We ran DFT (r2SCAN) on KTa(PO4)2 (P-3) and found that its electron density of states mass is 11 m_e, its effective density of conduction states at 300 K is 9.7e+20 per cm³, its distance to the next conduction band is 0.06 eV, its hole mass is 5.6 m_e, its hole density of states mass is 12 m_e and its effective density of valence states at 300 K is 1e+21 per cm³. We ran r²SCAN+rVV10 on Rb2PbZrSe4 (P2/m) and found that its electron density of states mass is 1.4 m_e, its effective density of conduction states at 300 K is 4.1e+19 per cm³, its distance to the next conduction band is 1.03 eV, its hole mass is 0.42 m_e, its hole density of states mass is 0.56 m_e and its effective density of valence states at 300 K is 1.1e+19 per cm³. We ran DFT (r2SCAN) on monoclinic BaAgMgF6 (C2/m, #12) and found that its electron density of states mass is 19 m_e, its effective density of conduction states at 300 K is 2.1e+21 per cm³, its distance to the next conduction band of its spin is 3.87 eV, its hole mass is 12 m_e, its hole density of states mass is 11 m_e and its effective density of valence states at 300 K is 9.1e+20 per cm³. When trigonal MnScInF6 (P312, #149) is calculated with r²SCAN+U, the electron density of states mass is 0.42 m_e, the effective density of conduction states at 300 K is 6.9e+18 per cm³, the distance to the next conduction band of its spin is 0.47 eV, the distance to the conduction bottom of the other spin is 0.28 eV, the hole mass is 2.0 m_e and the hole density of states mass is 1.9 m_e. We ran r²SCAN+rVV10 on orthorhombic SiOF2 (Pnna, #52) and found that its electron density of states mass is 0.64 m_e, its effective density of conduction states at 300 K is 1.3e+19 per cm³, its distance to the next conduction band is 0.64 eV, its hole mass is 10 m_e, its hole density of states mass is 10 m_e and its effective density of valence states at 300 K is 8.2e+20 per cm³. When orthorhombic sodium uranate(V) (NaUO3) (Pnma, #62) is calculated with r²SCAN+U, the electron density of states mass is 5.3 m_e, the effective density of conduction states at 300 K is 3.1e+20 per cm³, the distance to the next conduction band of its spin is 0.00 eV and the distance to the next valence band of its spin is 0.00 eV. When triclinic C20H8F6O6 (P-1, #2) is calculated with r²SCAN+rVV10, the electron density of states mass is 9.7 m_e, the effective density of conduction states at 300 K is 7.6e+20 per cm³, the distance to the next conduction band is 0.46 eV, the hole mass is 2.2 m_e, the hole density of states mass is 2.7 m_e and the effective density of valence states at 300 K is 1.1e+20 per cm³. When CsPrS2 (R-3m) is calculated with r²SCAN+rVV10, the electron density of states mass is 1.2 m_e, the effective density of conduction states at 300 K is 3.4e+19 per cm³, the distance to the next conduction band is 2.32 eV, the hole mass is 1.1 m_e, the hole density of states mass is 2.0 m_e and the effective density of valence states at 300 K is 7.3e+19 per cm³. We ran DFT (r2SCAN) on trigonal KLiHfF6 (P-31c, #163) and found that its electron density of states mass is 0.70 m_e, its effective density of conduction states at 300 K is 1.5e+19 per cm³, its distance to the next conduction band is 0.21 eV, its hole mass is 38 m_e, its hole density of states mass is 33 m_e and its effective density of valence states at 300 K is 4.7e+21 per cm³. When rhombohedral yttrium oxybromide (YOBr) (R-3m, #166) is calculated with r²SCAN+rVV10, the electron density of states mass is 3.7 m_e, the effective density of conduction states at 300 K is 1.8e+20 per cm³, the distance to the next conduction band is 1.44 eV, the hole mass is 2.1 m_e, the hole density of states mass is 4.2 m_e and the effective density of valence states at 300 K is 2.2e+20 per cm³. When monoclinic TlUTe2Br (P21/m, #11) is calculated with r²SCAN+rVV10, the electron density of states mass is 4.4 m_e, the effective density of conduction states at 300 K is 2.3e+20 per cm³, the distance to the next conduction band of its spin is 0.10 eV, the distance to the conduction bottom of the other spin is 1.06 eV, the hole mass is 1.0 m_e and the hole density of states mass is 1.5 m_e. We ran r²SCAN+rVV10 on orthorhombic Sr3In2P4 (Pnnm, #58) and found that its electron density of states mass is 0.20 m_e, its effective density of conduction states at 300 K is 2.3e+18 per cm³, its distance to the next conduction band is 0.06 eV, its hole mass is 0.48 m_e, its hole density of states mass is 0.71 m_e and its effective density of valence states at 300 K is 1.5e+19 per cm³. When triclinic CeHfV2O6 (P1, #1) is calculated with r²SCAN+U, the electron density of states mass is 10 m_e, the effective density of conduction states at 300 K is 8.3e+20 per cm³, the distance to the next conduction band of its spin is 0.94 eV, the hole density of states mass is 37 m_e, the effective density of valence states at 300 K is 5.8e+21 per cm³ and the distance to the next valence band of its spin is 0.21 eV. We ran DFT (r2SCAN) on monoclinic RaLaF5 (C2/c, #15) and found that its electron density of states mass is 31 m_e, its effective density of conduction states at 300 K is 4.3e+21 per cm³, its distance to the next conduction band is 0.00 eV, its hole mass is 6.5 m_e, its hole density of states mass is 8.1 m_e and its effective density of valence states at 300 K is 5.8e+20 per cm³. We ran r²SCAN+rVV10 on orthorhombic RuBr3Cl (Cmcm, #63) and found that its electron density of states mass is 6.7 m_e, its effective density of conduction states at 300 K is 4.3e+20 per cm³, its distance to the next conduction band of its spin is 0.00 eV, its hole mass is 3.8 m_e, its hole density of states mass is 10 m_e and its effective density of valence states at 300 K is 8.4e+20 per cm³. When K2GeF6 (P-3m1) is calculated with DFT (r2SCAN), the electron density of states mass is 0.66 m_e, the effective density of conduction states at 300 K is 1.4e+19 per cm³, the distance to the next conduction band is 3.90 eV, the hole mass is 14 m_e, the hole density of states mass is 31 m_e and the effective density of valence states at 300 K is 4.4e+21 per cm³.